Rb3Ta(O2)4 (rubidium tetraperoxotantalate) (space group I-42m) by HSE06 -> calculated smallest direct gap 5.62 eV, calculated E_gap with SO coupling 5.45 eV, calculated SOC-corrected minimum direct gap 5.61 eV
La3NiSiS7 (space group P1) by r2SCAN -> calculated smallest direct gap 0.35 eV
Fe3CrSb2(PO4)6 (space group R3) by HSE06 -> calculated smallest direct gap 3.56 eV, calculated E_gap with SO coupling 3.52 eV
NiGd6Cl10 (space group P-1) by HSE06 -> calculated smallest direct gap 1.04 eV
Sn2TiBa3O9 (space group P-3m1) by HSE06 -> calculated smallest direct gap 4.58 eV, calculated E_gap with SO coupling 4.32 eV, calculated SOC-corrected minimum direct gap 4.54 eV
KTlF3 (space group P-1) by HSE06 -> calculated smallest direct gap 4.21 eV, calculated E_gap with SO coupling 3.77 eV, calculated SOC-corrected minimum direct gap 4.19 eV
C5H5ClN4 (space group Cmce) by HSE06 -> calculated smallest direct gap 3.95 eV, calculated E_gap with SO coupling 3.89 eV
FrBi(SO4)2 (space group R-3) by r2SCAN -> calculated smallest direct gap 5.06 eV, calculated E_gap with SO coupling 3.74 eV, calculated SOC-corrected minimum direct gap 3.79 eV
PuInTl2Br8 (space group P2/m) by HSE06 -> calculated smallest direct gap 2.82 eV
C7H7BN2O (space group P21/c) by HSE06 -> calculated smallest direct gap 3.80 eV, calculated E_gap with SO coupling 3.78 eV
SnLiCsAs2 (space group C2/m) by HSE06 -> calculated smallest direct gap 0.77 eV, calculated E_gap with SO coupling 0.72 eV, calculated SOC-corrected minimum direct gap 0.72 eV
UGdBa2O6 (space group C2/m) by HSE06 -> calculated smallest direct gap 3.86 eV
Cs2NaSmBr6 (space group Fm-3m) by HSE06 (remark: 4f levels left out) -> calculated smallest direct gap 5.37 eV
GaVO4 (gallium orthovanadate) (space group C2/m) by HSE06 -> calculated smallest direct gap 3.84 eV, calculated E_gap with SO coupling 3.70 eV
Cs2GeS3 (space group C2/m) by HSE06 -> calculated smallest direct gap 3.66 eV, calculated E_gap with SO coupling 3.55 eV
NpPdCd2O6 (space group C2/m) by r2SCAN+U -> calculated smallest direct gap 1.24 eV, calculated E_gap with SO coupling 1.21 eV
TiHfCuS4 (space group Imma) by HSE06 -> calculated smallest direct gap 0.83 eV
W2TbTlO8 (space group C2/c) by HSE06 (remark: 4f levels left out) -> calculated smallest direct gap 4.32 eV, calculated E_gap with SO coupling 4.16 eV, calculated SOC-corrected minimum direct gap 4.26 eV
NiS2O8 (space group R3) by HSE06 -> calculated smallest direct gap 1.62 eV
PbZnSe2O8 (space group R-3) by HSE06 -> calculated smallest direct gap 5.33 eV, calculated E_gap with SO coupling 4.82 eV, calculated SOC-corrected minimum direct gap 5.02 eV
K2BaCd2Te4 (space group C2/m) by HSE06 -> calculated smallest direct gap 2.06 eV, calculated E_gap with SO coupling 1.82 eV, calculated SOC-corrected minimum direct gap 1.86 eV
BiHSe2O6 (space group Cmc21) by HSE06 -> calculated smallest direct gap 5.22 eV, calculated E_gap with SO coupling 4.49 eV, calculated SOC-corrected minimum direct gap 4.65 eV
CaTiP2O8 (space group P-3m1) by HSE06 -> calculated smallest direct gap 3.92 eV, calculated E_gap with SO coupling 3.74 eV
SnCoZrLi (space group F-43m) by r2SCAN -> calculated smallest direct gap 1.75 eV, calculated E_gap with SO coupling 1.13 eV
PuBa2RbBr8 (space group Pmmm) by HSE06 -> calculated smallest direct gap 3.04 eV
CoCuO2 delafossite by r2SCAN+U -> calculated smallest direct gap 2.00 eV
V2AlSr3O9 (space group P-3m1) by HSE06 -> calculated smallest direct gap 1.31 eV
Co8YCaBa2O14 (space group P1) by r2SCAN+U -> calculated smallest direct gap 1.05 eV
FrCu2ICl2 (space group P21/m) by r2SCAN+rVV10 -> calculated smallest direct gap 2.33 eV, calculated E_gap with SO coupling 2.30 eV, calculated SOC-corrected minimum direct gap 2.30 eV
anti-Ruddlesden-Popper Sr4P2O (space group I4/mmm) by GW (G0W0@r2SCAN) -> calculated smallest direct gap 2.49 eV, quasiparticle residue at the top of the valence band 0.75, renormalisation factor Z at the conduction-band minimum 0.79, calculated E_gap with SO coupling 2.41 eV, calculated SOC-corrected minimum direct gap 2.47 eV
AuCs3F2 (space group Pmc21) by r2SCAN+rVV10 -> calculated smallest direct gap 2.73 eV, calculated E_gap with SO coupling 2.61 eV
CaLa2RhO6 (space group P21/c) by HSE06 -> calculated smallest direct gap 1.69 eV